First-principles data

Si on Ti's site in TiAlN2 (I41/amd) (an ordered alloy) was studied in optB86b-vdW on r2SCAN geometries (remark: not checked against measurements), where its dissolution energy of Si with elemental bulk Si and Ti as reference states equals 3.18 eV.
Within RPBE on rescaled r2SCAN geometries, N trapped at a vacancy of Si in nickel monosilicide (NiSi) (Pnma) (N next to 2 Si and 2 Ni, one Ni atom moved from its own site to a site of Si, including the vacancy's formation, N taken from N2 gas, removed Si referred to the pure element) (remark: not checked against measurements) is found to have a heat of solution without zero-point correction of 3.12 eV and a zero-point-corrected dissolution energy (zero-point term from r²SCAN) of 3.16 eV.
One triplet O2 molecule in H-free a-SiO_xC_y with 9 at.% C (cell composition Si42C10O64) (at one cell's lowest site, centred 3.08 Å from the nearest atom of the undisturbed glass, closest contact O to O 3.04 Å) was studied in rev-vdW-DF2 on r2SCAN+rVV10 geometries (remark: not checked against measurements; the glass is a bond-switching model; the search can miss sites where the gas takes an electron or reacts), where its solution energy (relative to the free gas, negative if bound) equals -0.26 eV.
Within rev-vdW-DF2 on r2SCAN+rVV10 geometries, one CO molecule in a-SiO2 with OH:Si = 1:6 (Si36O75H6 cell) (at one cell's lowest site, centred 3.27 Å from the nearest atom of the undisturbed glass, closest contact C to O 3.13 Å) (remark: not checked against measurements; the glass is a bond-switching model) is found to have a solution energy (relative to the free gas, negative if bound) of -0.32 eV.
O_i in gold (Au) (Fm-3m) (most stable site, O next to 4 Au, O taken from O2 gas) was studied in RPBE on rescaled r2SCAN geometries (remark: the same calculation in r2SCAN missed its lab check on heats of solution), where its heat of solution without zero-point correction equals 1.49 eV and its zero-point-corrected dissolution energy (zero-point term from r²SCAN) equals 1.51 eV.
Within DD-PBE0 on r2SCAN geometries, an extra Co atom in amorphous Si2N2O (charge +2, Fermi level at mid-gap, mean over cells' lowest sites) (remark: not checked against measurements; a learned potential made the glass; the guest binds to a flaw of the glass in some cells; the glass settled further in some cells) is found to have an insertion energy relative to an isolated Co atom of -1.07 eV.
Within optB86b-vdW on r2SCAN geometries, Mg_Ta in tantalum disilicide (TaSi2) (P6_222) (remark: not checked against measurements) is found to have a dissolution energy of Mg with elemental bulk Mg and Ta as reference states of 2.49 eV.
Within r2SCAN+rVV10 on r2SCAN geometries, an interstitial Sc atom in amorphous hydrogenated silicon carbonitride, a-SiCN:H, containing 39 at.% H (charge +2, Fermi level at mid-gap, mean over cells' lowest sites) (remark: not checked against measurements; the glass is a bond-switching model; the glass settled further in some cells) is found to have a solution energy relative to bulk Sc of 1.30 eV and an insertion energy relative to an isolated Sc atom of -2.90 eV.
Within r2SCAN+rVV10 on r2SCAN geometries, an added Al atom in borophosphosilicate glass, 3 B + 2 P per 14 Si (charge 0, mean over cells' lowest sites) (remark: not checked against measurements; the glass is a bond-switching model) is found to have a solution energy relative to bulk Al of -1.36 eV and an insertion energy relative to an isolated Al atom of -5.09 eV.
an interstitial Sb atom in amorphous hydrogenated silicon carbonitride, a-SiCN:H, containing 39 at.% H (charge +2, Fermi level at mid-gap, mean over cells' lowest sites) was studied in r2SCAN (remark: not checked against measurements; the glass is a bond-switching model), where its solution energy relative to bulk Sb equals 4.51 eV and its insertion energy relative to an isolated Sb atom equals 1.97 eV.
Cu_i in amorphous TeO2 (charge 0, mean over cells' lowest sites) was studied in r2SCAN+rVV10 on r2SCAN geometries (remark: not checked against measurements; a learned potential made the glass), where its solution energy relative to bulk Cu equals 0.83 eV and its insertion energy relative to an isolated Cu atom equals -3.30 eV.
Within optB86b-vdW on r2SCAN geometries, Co_Ti in AlTi2N (P6_3/mmc) (remark: not checked against measurements) is found to have a dissolution energy of Co with elemental bulk Co and Ti as reference states of 2.60 eV.
Within RPBE on rescaled r2SCAN geometries, B trapped at a vacancy of Cu in copper dialuminide (CuAl2) (I4/mcm) (B next to 2 Cu and 8 Al, including the vacancy's formation, B taken from α-rhombohedral B, removed Cu referred to the pure element) (remark: not checked against measurements) is found to have a heat of solution without zero-point correction of 1.56 eV.
One Ar atom in a-SiC:H with 42 at.% H (modeled as Si40C44H60) (at one cell's lowest site, centred 2.14 Å from the nearest atom of the undisturbed glass, closest contact Ar to H 2.22 Å) was studied in r2SCAN on r2SCAN+rVV10 geometries (remark: not checked against measurements; the glass is a bond-switching model), where its solution energy (relative to the free gas, negative if bound) equals 0.60 eV.
Within PBE0-D3(BJ) on r2SCAN+rVV10 geometries, one HF molecule in a-C:H (36 at.% H, C96H54) (at one cell's lowest site, centred 2.1 Å from the nearest atom of the undisturbed glass, closest contact H to C 1.95 Å) (remark: not checked against measurements; the glass is a bond-switching model) is found to have a solution energy (relative to the free gas, negative if bound) of -0.35 eV.
O trapped at a vacancy in Mo (Im-3m) (O next to 5 Mo, including the vacancy's formation, O taken from O2 gas) was studied in RPBE on rescaled r2SCAN geometries (remark: not checked against measurements), where its heat of solution without zero-point correction equals 0.48 eV and its zero-point-corrected dissolution energy (zero-point term from r²SCAN) equals 0.51 eV.
Within r2SCAN+rVV10 on rescaled r2SCAN geometries, F trapped at a vacancy of Ti in titanium trialuminide (TiAl3) (I4/mmm) (F next to 3 Al, including the vacancy's formation, F taken from HF with release of H2, removed Ti referred to the pure element) (remark: not checked against measurements) is found to have a heat of solution without zero-point correction of 2.47 eV and a zero-point-corrected dissolution energy (zero-point term from r²SCAN) of 2.40 eV.
Within PBEsol on r2SCAN geometries, Sn_Si in cobalt disilicide (CoSi2) (Fm-3m) (rich limits set by the pure elements or spontaneous vacancies, ignoring other compounds) (remark: not checked against measurements) is found to have a solution energy of Sn under Co-rich conditions, relative to bulk Sn of 0.92 eV and a solution energy of Sn under Si-rich conditions, relative to bulk Sn of 1.79 eV.
Within rev-vdW-DF2 on r2SCAN+rVV10 geometries, one Ar atom in glassy Al2SiO5 (at one cell's lowest site, centred 2.45 Å from the nearest atom of the undisturbed glass, closest contact Ar to O 2.71 Å) (remark: not checked against measurements; a learned potential made the glass) is found to have a solution energy (relative to the free gas, negative if bound) of 0.80 eV.
Within optB86b-vdW on r2SCAN geometries, Sn_i in tantalum heminitride (Ta2N) (P-31m) (remark: not checked against measurements) is found to have a solution energy of Sn relative to bulk Sn of 8.84 eV.
Ru_W in tungsten monocarbide (WC) (P-6m2) (rich limits set by the pure elements or spontaneous vacancies, ignoring other compounds) was studied in PBEsol on r2SCAN geometries (remark: not checked against measurements), where its solution energy of Ru under W-rich conditions, relative to bulk Ru equals 1.18 eV and its solution energy of Ru under C-rich conditions, relative to bulk Ru equals 0.69 eV.
One He atom in glassy HfAl2O5 (at one cell's lowest site, centred 2.44 Å from the nearest atom of the undisturbed glass, closest contact He to O 2.51 Å) was studied in rev-vdW-DF2 on r2SCAN+rVV10 geometries (remark: not checked against measurements; a learned potential made the glass), where its solution energy (relative to the free gas, negative if bound) equals 0.19 eV.
Within r2SCAN, F_i in dititanium nitride (Ti2N) (P4_2/mnm) (most stable site, F next to 6 Ti and 2 N, F taken from HF with release of H2) (remark: not checked against measurements) is found to have a heat of solution without zero-point correction of -0.04 eV and a heat of solution with zero-point correction of -0.10 eV.
Si_i in Ta4N5 (I4/m) was studied in r2SCAN (remark: not checked against measurements), where its solution energy of Si relative to bulk Si equals 2.75 eV.